a β-Ga₂O₃ film (C2/m phase, (100) orientation, free-standing, 6 cation layers) (indexed on a 12.2 × 3.0 × 5.8 Å cell, 2×1 cell, with 2 × (O replaced by 2 F) on each face per 35 Å² cell) was studied in r²SCAN+rVV10 (remark: not checked against measurements), where its mean bond length in cation plane 1 from each surface, averaged over both sides equals 1.871 angstrom, its mean bond length in cation plane 2 from each surface, averaged over both sides equals 1.931 angstrom and its mean bond length in cation plane 3 from each surface, averaged over both sides equals 1.930 angstrom.
Within r²SCAN+rVV10, a substrate-free ZrO₂ film 6 cation layers thick, cut parallel to the (110) plane of the tetragonal P42/nmc crystal (indexed on a 3.6 × 3.6 × 5.2 Å cell, with 1 × (O replaced by 2 F) on each face per 26 Å² cell) (remark: not checked against measurements; it may have no barrier to the lower form; only metastable) is found to have a mean cation–anion bond length in cation layer 1 (numbered from the higher-vacuum-level side) of 2.103 angstrom, a mean cation–anion bond length in cation layer 2 (numbered from the higher-vacuum-level side) of 2.169 angstrom, a mean cation–anion bond length in cation layer 3 (numbered from the higher-vacuum-level side) of 2.154 angstrom, a mean cation–anion bond length in cation layer 4 (numbered from the higher-vacuum-level side) of 2.155 angstrom, a mean cation–anion bond length in cation layer 5 (numbered from the higher-vacuum-level side) of 2.174 angstrom and a mean cation–anion bond length in cation layer 6 (numbered from the higher-vacuum-level side) of 2.108 angstrom.
a free-standing (210) film of 2 cation layers cut from brookite (Pbca) TiO2 (indexed on a 9.2 × 5.4 × 5.1 Å cell, bare) was studied in r²SCAN+rVV10 (remark: not checked against measurements), where its mean bond length in cation plane 1 from each surface, averaged over both sides equals 1.905 angstrom.
a free-standing (100) film of 6 cation layers cut from polar orthorhombic (Pca21) HfO2 (polar axis c, at +1.5% biaxial strain, bare) was studied in r²SCAN+rVV10 (remark: not checked against measurements; it may have no barrier to the lower form; only metastable), where its mean bond length in cation plane 1 from each surface, averaged over both sides equals 2.057 angstrom, its mean bond length in cation plane 2 from each surface, averaged over both sides equals 2.118 angstrom and its mean bond length in cation plane 3 from each surface, averaged over both sides equals 2.133 angstrom.
Within r²SCAN+rVV10, a free-standing (001) film of 6 cation layers cut from monoclinic (P21/c) Hf0.5Zr0.5O2 (Hf and Zr in alternate planes, with 1 × (O replaced by 2 F) on each face per 27 Å² cell) (remark: not checked against measurements) is found to have a mean cation–anion bond length in cation layer 1 (numbered from the higher-vacuum-level side) of 2.086 angstrom, a mean cation–anion bond length in cation layer 2 (numbered from the higher-vacuum-level side) of 2.135 angstrom, a mean cation–anion bond length in cation layer 3 (numbered from the higher-vacuum-level side) of 2.134 angstrom, a mean cation–anion bond length in cation layer 4 (numbered from the higher-vacuum-level side) of 2.134 angstrom, a mean cation–anion bond length in cation layer 5 (numbered from the higher-vacuum-level side) of 2.134 angstrom and a mean cation–anion bond length in cation layer 6 (numbered from the higher-vacuum-level side) of 2.084 angstrom.
Within r²SCAN+rVV10, a free-standing (0001) film of 12 cation layers cut from layered hexagonal (P63/mmc) AlN (indexed on a 3.3 × 3.3 × 4.1 Å cell, bare) (remark: not checked against measurements) is found to have a mean bond length in cation plane 1 from each surface, averaged over both sides of 1.922 angstrom, a mean bond length in cation plane 2 from each surface, averaged over both sides of 1.945 angstrom, a mean bond length in cation plane 3 from each surface, averaged over both sides of 1.942 angstrom, a mean bond length in cation plane 4 from each surface, averaged over both sides of 1.943 angstrom, a mean bond length in cation plane 5 from each surface, averaged over both sides of 1.943 angstrom and a mean bond length in cation plane 6 from each surface, averaged over both sides of 1.943 angstrom.